formula; space group; theory; remark; ω_max(Γ) [1/cm]
Hf5Al4; P63/mcm; PET-OMat-S (machine-learned potential); without LO-TO splitting; 338
AlCl6Pd; No. 2; PET-OMAD-S (machine-learned potential); without LO-TO splitting; 381
Al5PtPd2; I4/mmm; optPBE-vdW; without LO-TO splitting; 339
YInSe3; R3m; rev-vdW-DF2; without LO-TO splitting; 235
AlCoRu; No. 156; PBEsol; without LO-TO splitting; 367
Co3Pd2Pt3; P3m1; MACE-MPA-0 (machine-learned potential); without LO-TO splitting; 233
Ag5FI4; No. 139; WC; without LO-TO splitting; 215
carbon diselenide; No. 205; vdW-DF2; without LO-TO splitting; 1206